Calculated properties

Compound & Symmetry & Case & Theory & Remark & Formation energy [eV] \\
\hline
Nb2Ge & I4/mcm & neutral Ge vacancy, 24-atom cell, Nb-rich & r2SCAN+SOC & doubtful: it includes the strain energy of another functional's geometry & 1.54 \\
Ta5W5Mo2 & C2/m & neutral Ta monovacancy (VTa) (next to 2 Mo, 6 Ta and 6 W), 36-site supercell, all Δμ = 0 relative to the elemental phases & PET-OMAD-S (machine-learned potential) & - & 4.09 \\
AuInCr4S8 & F-43m & neutral In antisite on the Cr site (InCr), 28-site supercell, all Δμ = 0 relative to the elemental phases & PET-OMat-S (machine-learned potential) & - & 0.85 \\
InAl3Sb4 & I-42m & neutral interstitial Li atom (Li_i), 32-site supercell, all Δμ = 0 relative to the elemental phases & DFT-HSE06 & doubtful: it includes the strain energy of another functional's geometry & 0.50 \\